MgCdSn2O6 (#146), temperature: 300, bands: hse06, carriers: electrons, doping: 19; derived from HSE06 and from r2SCAN's bands fitted to HSE06's (with spin-orbit coupling); theoretical electronic band gap Eg with SOC included 3.54 eV
PtInSb (#216); HSE06, intrinsic part, bands filled at 300 K; spin Hall conductivity σSH from the HSE06 hybrid functional 562 ħ/e S/cm; unconventional spin Hall conductivity (HSE06, spin polarisation along the spin flow) 0 ħ/e S/cm
TiMoRe2 (#160); r2SCAN; formation enthalpy -0.31 eV per atom
ScGa(BO3)2 (#148); G0W0 with spin-orbit coupling; theoretical bandgap 7.82 eV
rhombohedral BaCeO3 (R-3c); r2SCANh; formation enthalpy -3.43 eV per atom; vs experimental value: BaCeO3 (perovskite, Pnma): formation enthalpy -1688.6 kJ/mol (powder, 298 K, solution calorimetry)
(100) MnTiO3 surface (#62); r2SCAN+U; γ_surf 1.27 J/m²
TiWC2 (#166); anisotropic Eliashberg theory in PBEsol; superconducting critical temperature Tc (anisotropic Migdal–Eliashberg) 8.7 K
Rb2BaSnTe4 (#121); r2SCAN+rVV10; formation enthalpy -1.15 eV per atom
Ga2GeTe (#31); r2SCAN+rVV10; bulk modulus 53 GPa
Zn4Ga2Te5 (I41/amd); r2SCAN+rVV10; rigidity modulus 26 GPa; Young's modulus of elasticity 66 GPa
Li2CaO (#129); phonons alone in r2SCAN, at 300 K; electron mean free path λ at room temperature (r2SCAN) 9.9 nm
Cu6Cd3Sb4Se12 (R3); HSE06; theoretical bandgap 0.95 eV